As1 Br5 Pu4 (space group C2/m) was studied in r2SCAN+rVV10, where its N(E$_{F}$) with SOC equals 1.14 per eV per atom.

Within r2SCAN+rVV10, Sr$_{2}$Ag$_{4}$SnSb$_{3}$ (space group P$\bar{4}$m2) is found to have a N(E$_{F}$) with SOC of 0.29 per eV per atom.

V$_{4}$W$_{4}$Cr (space group I4/mmm) was studied in DFT (r2SCAN), where its N(E$_{F}$) with SOC equals 0.79 per eV per atom and its E$_{coh}$ with spin-orbit coupling equals 5.84 eV atom⁻¹.

InSb-IV (space group Cmcm) was studied in r2SCAN+rVV10, where its N(E$_{F}$) with SOC equals 0.33 per eV per atom.

Pd$_{4}$Pt$_{4}$Sb (space group I4/mmm) was studied in DFT (r2SCAN), where its N(E$_{F}$) with SOC equals 0.84 per eV per atom.

ScGeTe3 (space group P21/m) was studied in r2SCAN+rVV10, where its N(E$_{F}$) with SOC equals 0.51 per eV per atom.

Within DFT (r2SCAN), Ta5Nb4Fe (space group P4/mmm) is found to have a N(E$_{F}$) with SOC of 1.17 per eV per atom and an E$_{coh}$ with spin-orbit coupling of 6.75 eV atom⁻¹.

Ag$_{2}$TaSe$_{4}$ (space group P$\bar{4}$2m) was studied in r2SCAN+rVV10, where its N(E$_{F}$) with SOC equals 0.79 per eV per atom.

Ta3Co5 (space group Cmcm) was studied in DFT (r2SCAN), where its N(E$_{F}$) with SOC equals 0.52 per eV per atom and its E$_{coh}$ with spin-orbit coupling equals 5.83 eV atom⁻¹.

Hf$_{4}$NSe$_{5}$ (space group C2/m) was studied in DFT (r2SCAN), where its N(E$_{F}$) with SOC equals 0.27 per eV per atom.

Cu5Sb2 (space group Ibam) was studied in DFT (r2SCAN), where its N(E$_{F}$) with SOC equals 0.29 per eV per atom.

YbFe4Al8 (space group I4/mmm) was studied in DFT (r2SCAN), where its N(E$_{F}$) with SOC equals 0.68 per eV per atom.

Within DFT (r2SCAN), NbFe$_{4}$Au (space group F$\bar{4}$3m) is found to have a N(E$_{F}$) with SOC of 0.95 per eV per atom.

Within DFT (r2SCAN), Ca$_{3}$Ir$_{4}$In$_{7}$ (space group C2/m) is found to have a N(E$_{F}$) with SOC of 0.46 per eV per atom.

La$_{4}$Pt$_{2}$Au$_{3}$ (space group P$\bar{3}$m1) was studied in DFT (r2SCAN), where its N(E$_{F}$) with SOC equals 0.64 per eV per atom.

Ag$_{5}$Au$_{2}$Bi (space group Immm) was studied in DFT (r2SCAN), where its N(E$_{F}$) with SOC equals 0.26 per eV per atom.